DFT (PBEsol) gives Sc4BiSe3 in No. 47 a DOS within ~0.4 eV of EF of 0.562 states/eV per atom and a relative energy vs. I4/mmm ordering of -14.80 meV/atom.
r2SCAN+rVV10 predicts that Li3MgMo2Pd18 in No. 107 has a DOS within ~0.4 eV of EF of 0.844 states/eV per atom.
DFT (PBEsol) gives Rb2MnFeC6N6 in No. 225 (uniaxial [111] strain of +0.5%) a DOS within ~0.4 eV of EF of 0.265 states/eV per atom, a DOS spin polarization near EF of -91.14 %, a maximum site-projected spin moment of 0.801 μB, a strain energy per atom of 0.015 meV/atom and a uniaxial stress (tension positive) of 0.061 GPa.
HSE06 hybrid DFT predicts that BaCa2Zn11 in Immm has a DOS within ~0.4 eV of EF of 0.300 states/eV per atom.
DFT (PBEsol) predicts that BaCaCu8As4 in No. 12 (with the lattice vectors of BaCaCu8P4) has a DOS within ~0.4 eV of EF of 0.340 states/eV per atom.
HSE06 hybrid DFT gives Ga4N2PAs in No. 156 (P3m1 atomic arrangement with 10% mixed pairs) a DOS within ~0.4 eV of EF of 0.039 states/eV per atom.
rSCAN predicts that Ta2MnPt9 in No. 123 (with the lattice vectors of Zr2MnPt9) has a DOS within ~0.4 eV of EF of 0.346 states/eV per atom, a DOS spin polarization near EF of -0.79 % and a maximum site-projected spin moment of 4.287 μB.
DFT (PBEsol) gives Ga2CrTeO8 in Cmmm a DOS within ~0.4 eV of EF of 0.184 states/eV per atom, a DOS spin polarization near EF of 88.97 % and a maximum site-projected spin moment of 1.957 μB.
HISS gives La4Pd3Rh in No. 2 a DOS within ~0.4 eV of EF of 0.556 states/eV per atom.
DFT (PBEsol) gives TiTa3Si2C6 in No. 156 a DOS within ~0.4 eV of EF of 0.264 states/eV per atom.
DFT-LDA predicts that Cd2GeSe4 in No. 39 has a DOS within ~0.4 eV of EF of 0.105 states/eV per atom.
mBEEF gives TaNbBi2P2 in No. 6 a DOS within ~0.4 eV of EF of 0.461 states/eV per atom.
DFT (PBEsol) predicts that MoNb5Co4Ni2 in No. 44 has a DOS within ~0.4 eV of EF of 1.083 states/eV per atom, a DOS spin polarization near EF of 0.64 % and a maximum site-projected spin moment of 0.251 μB.
DFT (PBEsol) predicts that VMoB2 in No. 9 has a DOS within ~0.4 eV of EF of 0.451 states/eV per atom and a relative energy vs. Amm2 ordering of 14.16 meV/atom.
HSE06 hybrid DFT predicts that CaIrIn in Pnma has a DOS within ~0.4 eV of EF of 0.391 states/eV per atom, a Hill shear modulus of 27.83 GPa, a modulus of elasticity (Hill average) of 75.51 GPa, a νH of 0.357, a polycrystalline longitudinal elastic wave velocity vl of 3.772 km/s and a transverse wave speed cT in a polycrystalline solid of 1.781 km/s.
WC predicts that TiSe2 in Pbcn has a DOS within ~0.4 eV of EF of 0.452 states/eV per atom.